Computed values

The neutral Vac_Si defect (site 2 of 3) in ordered Ge1.5Si1.5N4 [Pm, #6] (relative to the pure elements, supercell of 42 atoms) was studied in r²SCAN (remark: doubtful: it includes the strain energy of another functional's geometry), where its E_f equals 11.4 eV. A neutral Cd vacancy (site 4 of 5) in Cd5STe4 [Cm] (30-atom cell, from the pure elements) was studied in MACE-MPA-0 (machine-learned potential), where its E_f equals 1.8 eV. The neutral Sb_S defect (6-fold site) in a sheet of ordered Sb2S1.5Te1.5 (relative to the pure elements, supercell of 20 atoms) was studied in PET-MAD-S 1.6+D3(BJ) (machine-learned potential), where its E_f equals 1.3 eV. Within SevenNet-0 (machine-learned potential), a neutral H interstitial in CuHfTiSb3 [Pmm2] (24-atom cell, from the pure elements) is found to have an E_f of -0.4 eV.